{"formula": "Al₅N₃PAs", "sg": "No. 44", "xc": "r²SCAN", "computed bandgap energy [eV]": 0.16}
{"formula": "Sr₂CdSeO₆", "sg": "No. 225", "xc": "GGA-PBEsol", "compression modulus [GPa]": 137}
{"formula": "hexagonal close-packed titanium", "xc": "GGA-PBEsol", "mean density of states in a window of roughly ±0.2 eV centred on EF [states/eV per atom]": 1.130, "mean Fermi velocity ⟨vF⟩ [10⁵ m/s]": 2.486}
{"formula": "RhNiPt2Al4", "sg": "Imm2", "case": "-2.4% uniaxial strain along [010]", "xc": "r²SCAN", "cell volume per atom [A^3/atom]": 13.5}
{"formula": "Ba₃Lu₂O₆", "sg": "No. 139", "xc": "GGA-PBEsol", "median optical transition energy E_med [eV]": 7.890}
{"formula": "TiTaO4", "sg": "Cmc21", "xc": "GGA-PBEsol", "formation energy per atom [eV/atom]": -2.79}
{"formula": "α-carbon tetrafluoride", "xc": "r2SCAN+D3(BJ)", "me* [mₑ]": 0.67}
{"formula": "NiCuAl₄", "sg": "No. 156", "case": "-2% (101̄0) biaxial strain", "xc": "PET-OMat-S (machine-learned potential)", "elastic strain energy [meV per atom]": 6.464, "average in-plane stress (tensile positive) [GPa]": -3.806}